* SiO2 on the {0001} faces of 4H-SiC (structural model 4), C atom (bonded to 1 N at 1.30 Å and 2 C at 1.52 Å; bonded to the added N; 0.7 Å into the 4H-SiC from the interface at the Si face (0001) of 4H-SiC) at a regular C-C bond with added NH (charge +1; spin moment 1 μB; 0.1 Å into the 4H-SiC from the interface at the Si face (0001) of 4H-SiC) in a stack: HSE06 (remark: one small model of the interface; a bond of the stack has broken; the named bond stays whole, and another breaks) intrinsic-atomic-orbital (IAO) charge of C (ground state) 0.28 e
* substitutional hydrogen on an oxygen site, H_O, in amorphous indium tungsten zinc oxide (In:W:Zn = 3:1:2), mean over sites: HSE06 (remark: a learned potential made the glass; not checked against measurements; leaves out levels buried in the valence band, so may be too shallow) filled Kohn-Sham defect level relative to the conduction band minimum (charge -1) -1.55 eV
* CH3CH2OH* → CH3CH2O* + H* step on an Ir(111) slab with 2.5 Me-amd per nm² already adsorbed, 1.61 nm² cell, Me-amd: N,N'-dimethylacetamidinate: optB88-vdW//rev-vdW-DF2 (remark: the same calculation in rev-vdW-DF2 missed its lab check on clean surfaces' barriers; it binds differently on the clean surface; the clean surface's cell may differ in width) energy of the transition state less that on the clean surface, both relative to the gas -0.13 eV
* single Ta adatom on free-standing pristine monolayer 1H-MoS2 under 4% biaxial tensile strain: HSE06+rVV10 on r²SCAN+rVV10 geometries (remark: the same calculation in r2SCAN+rVV10 missed its lab check; the highest hop lies on one face, not in the crossing) energy relative to the free atom (at the transition state for passing through) -2.74 eV
* a Si dangling bond (backed by three Si) with added H near the interface of SiO2 on Si0.75Ge0.25(001) strained to Si, 0.8 Å into the Si0.75Ge0.25 from interface 2: HISS (remark: one site in one model; a lower structure may be missing; the same calculation in HSE06 missed its lab check) binding energy (positive if bound) relative to a free H atom (charge 0 before and after) 3.43 eV, binding energy (positive if bound) relative to a free H atom (Fermi level at the VBM of Si0.75Ge0.25) 3.43 eV, binding energy (positive if bound) relative to a free H atom (Fermi level at mid-gap of Si0.75Ge0.25) 3.43 eV, binding energy (positive if bound) relative to a free H atom (Fermi level at the CBM of Si0.75Ge0.25) 3.25 eV
* non-crystalline In–Ga–Zn oxide with [In]:[Ga]:[Zn] = 2:1:1, O atom (neighbours Ga at 1.89 Å (which has 5 O), Zn at 2.07 Å (5 O), Zn at 2.09 Å (4 O), In at 2.14 Å (5 O)), defect-free, quenched sample 6, 1 eV broadening, energy scale calibrated to ZnO's measured peak: r²SCAN with half a core hole (remark: such values missed their lab check; a learned potential made the glass) onset of the O K-edge absorption (where the cross-section reaches 0.25 Mb) 532.34 eV, centroid of the O K-edge absorption (over 528 to 548 eV) 538.75 eV, peak energy of the O K-edge absorption (1st of 2 peaks) 535.3 eV, peak energy of the O K-edge absorption (2nd of 2 peaks) 537.8 eV
* amorphous Si2N2O with NH2, OH and NH surface densities of 1.7, 3.4 and 3.4 nm⁻², respectively, etch step (*N)(*O)2Si(NH2) + HCl(g) → (*N)(*O)2SiCl + NH3(g) (HCl replacing NH2), at the Si that starts bonded to O at 1.63, O at 1.64, N at 1.71 and N at 1.72 Å, whose 1.71 Å bond breaks, 1.18 nm² cell: RPBE//r²SCAN+rVV10 (remark: r2SCAN+rVV10 missed its lab check on barriers; a higher saddle may lie on the way; its edge-sharing tetrahedra may be unusually reactive; one patch of a glass that a learned potential made; one site of one small amorphous model; the saddle covers only a later part of the step; the surface is metastable, as it has a lower form) transition-state energy (relative to the separated reactants) 0.40 eV
* amorphous GaZnO_x (Ga/Zn = 1/2), Zn atom (bonded to 4 O; 3.82 Å from the defect) at interstitial H (charge -1; as a hydroxyl; nearest metals Zn at 2.4 Å, Zn at 2.4 Å, Ga at 2.5 Å, Zn at 2.9 Å and Zn at 3.1 Å): r2SCAN (remark: not checked against measurements; a learned potential made the glass; metals trap two of the electrons, and in HSE06 such forms are almost never as stable as charge +1; includes a lasting rearrangement of the glass; without the cell's charged background, about 0.2 eV higher per unit of positive charge; with the core hole its sign may differ) initial-state Zn 1s binding-energy shift (relative to its element's mean in the defect-free film) 0.40 eV, initial-state Zn 1s binding-energy shift (relative to the same atom without the defect) 0.07 eV
* B-Nb2O5 in C2/c, interstitial W: G₀W₀@r²SCAN + r²SCAN relaxation energies (remark: a lower state may be missing; spin-orbit coupling matters here, and is left out; less sure for a partly filled d or f shell; the host's gap is unsure; not converged with the cell's size; not checked against measurements) transition level above valence band (+2/0) 3.34 eV
* single adatom of Ni at a step of type A (square microfacet) on Ag(111): transition-state theory on r²SCAN+rVV10 (remark: this method missed its lab check on barriers; functionals disagree on its spin) rate per path of hopping on the terrace (25 °C) 9.9e+10 s⁻¹
* α-cristobalite SiO2(101) slab with single (Q3) silanols at a coverage of 4.9 nm⁻², surface O atom (bonded to Si, and to Sb of the adsorbate; 0.4 Å below the adsorbate-free surface's top heavy atom) beside the adsorbed product of the step O-SbCl2* + H2O → O-SbCl(OH)* + HCl (earlier: SbCl3 binds at O-H and loses Cl as HCl), coverage 0.61 per nm²: r²SCAN+rVV10 (remark: the product may have lower forms) bond length O-Si 1.61 Å, bond length O-Sb (to the adsorbate) 1.94 Å
* anatase TiO2, Ni_{Ti} defect: r2SCAN unpaired electrons (charge +4) 4
* non-crystalline In–Ga–Zn oxide with [In]:[Ga]:[Zn] = 1:2:1, O atom (bonded to 2 Ga and 1 Zn; 2.94 Å from the defect) at an O vacancy (charge +2; the missing O was bonded to 2 In, 1 Ga and 1 Zn; nearest metals In at 2.3 Å, In at 2.5 Å, Ga at 2.5 Å, Zn at 2.5 Å and In at 3.3 Å): r2SCAN (remark: not checked against measurements; a learned potential made the glass; without the cell's charged background, about 0.2 eV higher per unit of positive charge; with the core hole its sign may differ) initial-state O 1s binding-energy shift (relative to its element's mean in the defect-free film) 0.46 eV, initial-state O 1s binding-energy shift (relative to the same atom without the defect) 0.53 eV
* GaAs, nearest-neighbor Ga_{As}–B_{Ga} pair, charge -1, spin 1/2, about Cs symmetry, nucleus: B with 1 Ga at 2.12 Å and 3 As at 2.15 Å, part of the defect, 2.12 Å from the atom with the most spin: HSE06 (remark: in a test radical the isotropic part was over 25% off the all-electron value) principal ¹¹B hyperfine value (smallest in size) -9.30 MHz, principal ¹¹B hyperfine value (middle in size) -9.50 MHz, principal ¹¹B hyperfine value (largest in size) -10.0 MHz, core-polarization part of the isotropic ¹¹B hyperfine coupling 0.57 MHz
* thermal atomic layer deposition of Co on Co(0001) from CoCl2 and (CH3)3CNH2, with CoCl2 dosed first, doses: 10 Pa for 2 s then 100 Pa for 10 s, with 5 s purges: a mean-field microkinetic model on r²SCAN+rVV10//rev-vdW-DF2 (worse than guessing on published processes) (remark: this model missed its lab check; growth may be false or begin too cold, as the functionals may put it too far downhill; no growth of Co, with solid CoCl2 favoured) net Co growth per cycle (100 °C) 0.00 atoms/nm², net Co growth per cycle (200 °C) 0.00 atoms/nm²
* reaction Al(C2H5)3(g) + 1/3 [CuCl]3(g) → Cu(s) + Al(C2H5)2Cl(g) + 1/2 C2H4(g) + 1/2 C2H6(g): RPBE//rev-vdW-DF2 (remark: this method missed its lab check, putting depositions too far uphill) electronic reaction energy -1.20 eV, reaction free energy with each gas at 1 bar (200 °C) -1.57 eV, reaction free energy with each gas at 1 bar (300 °C) -1.64 eV, reaction free energy with each gas at 1 bar (400 °C) -1.71 eV
* aqueous cleavage of the Si-N bond of SiCl(OH)2-NHSiH3 (a cluster model of nitride with leftover Cl) by F⁻, 3 further explicit waters, etchant at 1 mol/L, associative path: DLPNO-CCSD(T)/CBS//B3LYP-D4 plus ωB97M-V/SMD solvation (remark: this method missed its lab check; the change with temperature is unreliable; ωB97M-V's Si-N barriers are far below those from measured etch rates) log10 of the Eyring rate per bond in s⁻¹ (80 °C, 1 mol/L of etchant) 0.1
* interstitial H in a non-crystalline In-Ga-Mg mixed oxide (In:Ga:Mg = 1:1:1 by moles of metal), mean over 4 sites with 2 In around the site, Fermi level at the conduction band minimum, against ½H2: HSE06 (remark: a learned potential made the glass; not checked against measurements) formation energy (charge -1, counting only the hydride at -1) 0.76 eV
* bare (010) surface of NiSi (space group Pnma, b < a and b < c), intact adsorbed AlHMe2, coverage 0.89 per nm²: r²SCAN on r²SCAN+rVV10 geometries (remark: the thin slab distorts; the surface is metastable, as it has a lower form; partly dissociated, with a bond stretched by over 18%; at best metastable, as a reacted form is lower) work function with the adsorbate 4.60 eV
* amorphous In-Ga-Zn oxide (In:Ga:Zn = 2:3:1), O atom (bonded to 2 In and 1 Ga; 2.97 Å from the defect) at an O vacancy holding two H (charge 0; as two H on metals; the missing O was bonded to 2 In and 2 Ga; nearest metals Ga at 2.2 Å, In at 2.3 Å, In at 2.4 Å, Ga at 2.5 Å and In at 3.4 Å): LAK on r²SCAN geometries (remark: such values missed their lab check; a learned potential made the glass) quadrupole coupling C_Q of ¹⁷O 4.23 MHz
* cation-codoped polar orthorhombic HfO2 containing Ca (3.12% of cation sites) and Ta (6.25% of cation sites), stress-free, one quasi-random Hf29Ta2CaO64 cell, single domain, axis 1 the long one and 3 along the polarization as counted from fluorite: r²SCAN+rVV10 clamped-ion piezoelectric constant e33 0.62 C/m², internal-strain part of the piezoelectric constant e33 -1.99 C/m², clamped-ion elastic constant C33 452 GPa
* amorphous Al2O3 with a surface OH density of 7.2 nm⁻², band of the antisymmetric Al-O stretch of O bonded to three Al and Hf (mixed with the motion of the slab's own bonds; one mode per cell) at the reacting site after the step O-H* + HfCl4 → O-HfCl3* + HCl, 1.1 nm² cell: r²SCAN+rVV10 (remark: not checked against measurements; one small patch, and a learned potential made the glass; other bonds also changed, which the equation doesn't show; the product may have lower forms) infrared intensity (per cell, field normal to the surface) 0.0 km/mol
* Ta2N in P-31m, no. 162, interstitial vanadium: RPBE on r²SCAN geometries (remark: not checked against measurements) solution energy (against bulk V) 6.30 eV
* reaction Ru(PhEt)(chd)* → Ru(cyclo[C(CHCH3)CHCHCHCHCH])(chd)* + H* on Ru(0001) precovered with 7.5 CO per nm², 1.59 nm² cell, PhEt: ethylbenzene, chd: 1,3-cyclohexadiene: harmonic transition-state theory on rev-vdW-DF2 (remark: this method missed its lab check on clean surfaces' barriers; the barrier may be too high, as the path starts above the reactants' lowest state; may be too fast, as any rise to the separated fragments isn't counted) log10 of the forward rate constant in s⁻¹ (200 °C) 9.4, log10 of the forward rate constant in s⁻¹ (300 °C) 10.1, log10 of the forward rate constant in s⁻¹ (400 °C) 10.6
* alpha-CaF2, nearest-neighbor V_{F}–O_{F} pair, in its lowest form at each charge: HSE06 (remark: the supercell may bias an open shell's anisotropy; not checked against measurements) change in formation energy at a hydrostatic volume change of -1.5% (charge +1, Fermi level at the valence band top) 22 meV, change in formation energy at a hydrostatic volume change of +1.5% (charge +1, Fermi level at the valence band top) -24 meV, change in formation energy at -2% biaxial strain in the (001) plane in the most favourable orientation (charge +1, Fermi level at the valence band top) 78 meV, change in formation energy at +2% biaxial strain in the (001) plane in the most favourable orientation (charge +1, Fermi level at the valence band top) 22 meV, change in formation energy at -1% strain under uniaxial stress along [110] in the most favourable orientation (charge +1, Fermi level at the valence band top) 5 meV, change in formation energy at +1% strain under uniaxial stress along [110] in the most favourable orientation (charge +1, Fermi level at the valence band top) 2 meV
* hydroxylated monoclinic HfO2(-111), with 2.3 terminal OH, 2.3 bridging OH and 2.3 H2O per nm², surface Hf atom (bonded to 7 O; 2.0 Å below the adsorbate-free surface's top heavy atom) beside reacted HF (split into F (on Hf) and H (on O)), coverage 0.76 per nm²: PBEsol ΔSCF on r²SCAN+rVV10 geometries (remark: its lab check passed, but had no case like this; its calibration, in a metal, may not carry over; other products may be lower; less sure for a transition metal in a compound) core-level Hf 4f7/2 binding energy (from the vacuum level of the adsorbate-free surface, calibrated to one measured line) 20.76 eV
* the first intermediate in the aqueous cleavage of the Si-O bond of SiF3-OSiH3 (a cluster model of SiO2) by F⁻, 1 further explicit water, etchant at 1 mol/L, associative path; at this point: adduct: ωB97M-V/SMD//B3LYP-D4 Si-O Wiberg bond order (bond to the leaving group) 0.68, intrinsic atomic orbital charge on the central Si 2.01 e, intrinsic atomic orbital charge on the leaving O -1.03 e
* Ru(CH2CHCH2)2(cod)(g) + BH3(g) → RuH(CH2CHCH2)(cod)(g) + BH2CH2CHCH2(g), cod: 1,5-cyclooctadiene: ωB97M-V//ωB97X-D3(BJ) Eckart tunneling factor at the highest transition state (100 °C) 1, Eckart tunneling factor at the highest transition state (200 °C) 1, Eckart tunneling factor at the highest transition state (300 °C) 1, Eckart tunneling factor at the highest transition state (400 °C) 1
* TiB2 in P6/mmm, no. 191, C diffusing interstitially, at the highest saddle for diffusion within the (001) plane, C next to 2 B and 3 Ti: r2SCAN Bader charge of C -1.82 e, Bader volume of C 8.9 Å³
* β-phase Si3N4 (0001) surface with areal densities of 6.0 NH2/nm² and 6.0 NH/nm², band of the N-H stretch of weakly hydrogen-bonded NH bonded to Hf and Si (one mode per cell) at the reacting site after the step N-Hf(NH2)(NMe2)2* + NH3 → N-Hf(NH2)2(NMe2)* + HNMe2 (earlier: Hf(NMe2)4 binds at N-H and loses NMe2 as HNMe2, then NH3 replaces the grafted group's NMe2 with NH2, releasing HNMe2), 1.5 nm² cell: PBEsol (remark: not checked against measurements; another conformer than in r2SCAN+rVV10; the product may have lower forms) infrared intensity (per cell, field normal to the surface) 3.2 km/mol
* Ga2O3 in the amorphous state, O atom (neighbours Ga at 1.89 Å (which has 4 O), Ga at 1.93 Å (4 O), Ga at 1.98 Å (4 O); 2.02 Å from the defect) at an O vacancy (charge +2; the missing O was bonded to 3 Ga; nearest metals Ga at 2.3 Å, Ga at 2.3 Å, Ga at 2.5 Å, Ga at 3.1 Å and Ga at 3.1 Å): r²SCAN ΔSCF (remark: not checked against measurements; a learned potential made the glass; without the cell's charged background, about 0.2 eV higher per unit of positive charge) core-level O 1s binding-energy shift (relative to its element's mean in the defect-free film) 0.52 eV
* cation-codoped polar orthorhombic ZrO2 containing Sc (6.25% of cation sites) and W (3.12% of cation sites), stress-free, one quasi-random Zr29Sc2WO64 cell, uniform polarization reversal with oxygen crossing the cation planes, through Pbcm: PBEsol (remark: the same calculation in r2SCAN+rVV10 missed its lab check; real films switch at far lower fields) intrinsic coercive field from the path's steepest slope (forward) 14.7 MV/cm, intrinsic coercive field from the path's steepest slope (backward) 14.6 MV/cm